Calculated properties

Si0.5Ge0.5(100), with OH on each dimer's Si and H on its Ge, on alternate sides of the row, band of the O-H stretch of OH bonded to Si (3 modes per cell) at the reacting site before the step O-H* + HfCl4 → O-HfCl3* + HCl, 1.2 nm² cell
functional: rev-vdW-DF2
remark: not checked against measurements; one random arrangement of the alloy
infrared intensity (per cell, field normal to the surface): 38 km/mol

H interstitial in amorphous In-Sn-O (In:Sn = 9:1), Δμ = 0 relative to ½H2, EF = CBM, sample 1 with 153 atoms
functional: DFT (r2SCAN)
remark: a learned potential made the glass; not checked against measurements
formation energy at the most stable site (charge +1): -1.79 eV
formation energy at the most stable site (charge -1, counting only the hydride at -1): 1.55 eV

β-Si3N4 (10-10) surface without adsorbates, C atom (bonded to 3 H and N; one of 2 alike) of intact adsorbed HNMe2, adsorbed at an areal density of 0.76/nm²
functional: r²SCAN on r²SCAN+rVV10 geometries
remark: a bond of the surface opens
Bader charge of C (ground state): 0.18 e
Bader charge of C (with the core hole, counting its charge): -0.81 e
adsorbate's gain of Bader electrons with the core hole (which overstates the charge transfer): 0.12
range of the initial-state C 1s shifts over the like atoms (highest less lowest): 0.22 eV

O/Ag(100) (single adatom)
functional: DFT-PBEsol
remark: not checked against measurements
adsorption energy from the free atom (negative if bound): -4.197 eV

amorphous In-Ga-Zn oxide (In:Ga:Zn = 2:3:1), O atom (bonded to 2 In and 1 Ga at 1.83 to 2.33 Å), defect-free, quenched sample 4
functional: DFT (r2SCAN)
remark: such values missed their lab check; a learned potential made the glass
quadrupole coupling C_Q of ¹⁷O: 4.46 MHz
field-gradient asymmetry η: 0.69

substitutional Mn on Si sites at the (113) twin boundary of C54-TiSi2, most stable site, solute coverage 1 atom/0.72 nm², axes ordered a < b < c
functional: DFT (r2SCAN)
shortest Mn-Si distance from the solute: 2.27 Å
shortest Mn-Ti distance from the solute: 2.46 Å
Bader charge of the Mn solute: -0.52 e
Hirshfeld magnetic moment of the Mn solute: 0.00 μB
Voronoi volume of the Mn solute: 11.5 Å³

a Si dangling bond (backed by one Ge, one O and one Si) near the interface of SiO2 on Si0.5Ge0.5(001) strained to Si, 0.7 Å into the Si0.5Ge0.5 from interface 2, total charge -1, reaction: Si-H + H in a bond of the channel → bare Si + H2
functional: HISS
remark: one path at one site in one model; the bonds that change differ from those named; the same calculation in HSE06 missed its lab check
energy of the initial state relative to the neutral dangling bond alone, H2 in the gas and an electron at the conduction edge of Si0.5Ge0.5: -0.39 eV
energy of the transition state relative to the neutral dangling bond alone, H2 in the gas and an electron at the conduction edge of Si0.5Ge0.5: 0.99 eV

H-terminated Ge(111) (one H per top Ge) with 1.6 O per nm² adsorbed, 1.25 nm² surface cell
functional: r²SCAN+rVV10
remark: from a provisional projection
mean O-Ge ICOHP (added O bonded to 1 Ge and 1 H): -6.90 eV
mean O-Ge bond order ICOBI (added O bonded to 1 Ge and 1 H): 0.80
mean O-H ICOHP (added O bonded to 1 Ge and 1 H): -9.14 eV
mean O-H bond order ICOBI (added O bonded to 1 Ge and 1 H): 0.81

(101) surface of α-cristobalite SiO2 with 4.9 Q³ silanols/nm², band of the bend of OH bonded to Si (mixed with the Si-O stretch of OH bonded to Si; motion of the slab's own bonds; one mode per cell) at the reacting site before the step O-H* + InMe3 → O-InMe2* + CH4, cell area 1.6 nm²
functional: r²SCAN+rVV10
share of the named motion in the band: 61 %

decomposition of Si3H8* to SiH3SiH2SiH2* + H* over Ni/Si-terminated NiSi(111) in the presence of coadsorbed PF3 (2.6 nm⁻²), surface cell area 1.16 nm²
functional: harmonic transition-state theory on rev-vdW-DF2
remark: this method missed its lab check on clean surfaces' barriers
log10 of the backward rate constant in s⁻¹ (300 °C, per site at unit coverages): 0.8

a single As adatom on bare GaAs(110)
functional: r²SCAN+rVV10
distance to the nearest Ga atom (at the easiest hop's saddle): 2.39 Å
height above the clean surface's outermost atom (at the easiest hop's saddle): 0.74 Å
Bader charge (at the easiest hop's saddle): -0.12 e
magnitude of its Hirshfeld spin moment (at the easiest hop's saddle): 0.64 μB

Al3GaP4 (space group P-43m, cubic), Co in an interstitial position (Co_i), alloy with ordered site occupancies
functional: G₀W₀@r²SCAN + r²SCAN relaxation energies
remark: a lower state may be missing; less sure for a partly filled d or f shell; not converged with the cell's size; not checked against measurements
transition level above valence band (0/-1): 2.32 eV

elementary step HCl* → Cl* + H* on the Al-terminated Al3Ta(110) surface bearing 8.6 pre-adsorbed Cl per nm², surface cell area 1.4 nm²
functional: RPBE//rev-vdW-DF2
remark: the layer has a lower arrangement that the search missed; the surface itself rearranges; may include a further rebuilding of the surface
energy of the transition state relative to the gas-phase reactant: 1.23 eV
energy of the transition state less that on the clean surface, both relative to the gas: 1.03 eV

V_O with added H near the a-HfO2/a-Al2O3 interface, depth in a-Al2O3 = 5.0 Å, relative to interface 1
functional: hybrid DFT (HSE06)
remark: one site in one model
net spin moment (charge state -1): 0.00 μB
length of the H atom's shortest bond, to Al (charge state -1): 1.559 Å
intrinsic atomic orbital (IAO) charge of the H atom (charge state -1): -0.26 e

amorphous-phase Hf2Si2O5N2, reaction Si-N + HCl → Si-Cl + H-N of one molecule with one Si-N bond, one 1.7 Å Si-N bond singled out for a low TS, attacked Si center bearing 3 O and 1 N, outgoing N attached to 2 Si and 2 Hf with its other bonds 88°, 121° and 142° from the one that breaks
functional: r²SCAN on r²SCAN+rVV10 geometries
remark: not checked against measurements; a learned potential made the glass; the search is unsure in glasses with a metal
energy of the molecule beside the bond before it reacts (relative to the free gas and the empty glass): 0.58 eV

bixbyite O3Y2, Cu atom occupying an Y lattice site (CuY), Y site in a shell of 6 O, mean radius 2.28 Å, charge states 0 and -1 with net moments of 2 μB and 1 μB respectively, the 0 state being metastable
functional: DD-r²SCAN
mass-weighted displacement ΔQ between the charge states (0/-1): 2.78 amu^½ Å
largest displacement of an atom between the charge states (0/-1): 0.16 Å